Cl6RbTl5 [C2/m, monoclinic]
functional: r2SCAN+rVV10
elastic tensor component C11: 33.6 GPa
elastic tensor component C12: 15.2 GPa
elastic tensor component C13: 22.2 GPa
elastic tensor component C22: 33.7 GPa
elastic tensor component C23: 22.3 GPa
elastic tensor component C33: 26.7 GPa